Simulation summary

tetragonal VLaO4 (I4_1/amd), interstitial La (La_i) diffusion, ion charge: 3, path: the easiest by r2SCAN on a learned potential's paths => migration barrier 0.11 eV
4H-SiC (P6_3mc), Be replacing Si next to Sc replacing Si by r²SCAN (remark: Be_Si–Sc_Si(+1) can rearrange into a lower defect; Be_Si–Sc_Si can rearrange into a lower defect) => transition level above valence band (+1/0) -0.10 eV
triclinic Nb3S5 (P1), (10-1) surface plane, terminated by half a layer of Nb, with 5 S beneath by r²SCAN => mean surface energy 0.70 J/m², mean tensile surface stress averaged over directions 0.0 N/m
monoclinic GaAuS2 (Cc), Ga-on-S antisite, on the 4a site, fractional coordinates 0.17, 0.38, 0.18 by r2SCAN with HSE06 band edges (remark: further charges may be stable) => transition level above valence band (-2/-3) 1.97 eV, transition level below conduction band (-2/-3) 0.17 eV
Y4Rh9Ge5 (R-3m), (0001) surface, ending in Ge over Y and, on the other side, ending in Y over 3 Rh by r²SCAN => mean surface energy 1.74 J/m², mean tensile surface stress averaged over directions 2.5 N/m
diamond-cubic Ge (Fd-3m), substitutional S impurity by r2SCAN with HSE06 band edges (remark: further charges may be stable) => transition level above valence band (+2/+1) 0.06 eV, transition level below conduction band (+2/+1) 0.70 eV, transition level above valence band (+1/0) 0.43 eV, transition level below conduction band (+1/0) 0.33 eV, transition level above valence band (0/-2) 0.76 eV, transition level below conduction band (0/-2) 0.00 eV; vs lab value: Ge (Fd-3m): defect level below the conduction band 280 meV (for S, double donor, neutral state D0 (0/+), substitutional), defect level below the conduction band 280 meV (for S, substitutional double donor, neutral state D0 (0/+)), defect level below the conduction band 0.3 eV (for S, donor (+/0), substitutional)
Sr2BN2F (Pnma), (100) surface, ending in Sr over F by r²SCAN => empty surface states below conduction bottom 1.31 eV, tensile surface stress averaged over directions -0.3 N/m
MoRuP (Pnma) by r²SCAN => magnetic moment 0.00 μB per atom
zinc-blende InP (F-43m), Cd on In's site next to Se on P's site by HSE06 => binding energy (positive if they attract) (Cd_In(-1) + Se_P(+1) → Cd_In–Se_P(0)) 0.50 eV
hexagonal IrLi2Si3 (P6_3/mmc), (10-11) surface plane, Li-terminated, with Si (out of LiSi) and Ir beneath by r²SCAN => work function 3.86 eV
monoclinic Hg2AsO4F (C2/c), Si replacing As by r2SCAN with HSE06 band edges (remark: further charges may be stable) => unpaired electrons (charge 0) 1, unpaired electrons (charge -1) 0.00
orthorhombic HgCuSeBr (Pmma), F replacing Se, in equilibrium with the host's decomposition products by r2SCAN+rVV10 with HSE06 band edges => formation energy with Fermi level at valence band top (charge +1) 0.87 eV, formation energy with Fermi level at valence band top (charge 0) 1.16 eV, formation energy with Fermi level at valence band top (charge -1) 2.04 eV, formation energy with Fermi level at valence band top (charge -2) 4.12 eV, formation energy with Fermi level at valence band top (charge -3) 6.02 eV